Calculated properties

1. KLi4NbO5 (P-1, triclinic): DFT-r2SCAN hydrostatic pressure coefficient of the energy gap 28.0 meV/GPa, theoretical change in band gap per unit volumetric strain -2.01 eV, theoretical hydrostatic deformation potential of the lowest direct gap (dE/d ln V) -1.49 eV, B 72.0 GPa
2. Ta3Nb2W3 (Immm, orthorhombic): DFT-r2SCAN average Bader volume of Ta 16.0 Å³, average Bader volume of Nb 15.4 Å³, average Bader volume of W 19.3 Å³